DFT results

## Rb₂AuCuSe₂ [C2/m, #12], +2% strain along [001], no Poisson relaxation
HISS results
computed minimum direct energy gap: 2.751 eV

## Sc3SbGa4O12 [P2]
HSE06+BSE results
ground-state direct-exciton binding energy: 0.621 eV
first bright exciton energy EX: 3.422 eV
RI at 589 nm (incl. excitons): 2.137

## potassium metaaluminate [Pna2₁, #33], at the lattice parameters of AgAlO₂
DD-r2SCANH results
computed minimum direct energy gap: 8.502 eV

## YScIn₂N₄ [P4/mmm, #123], +1.2% isotropic strain within the (001) plane
PBEsol results
remark: doubtful
softest optical mode frequency at q = 0 (negative if unstable): -146.3 cm-1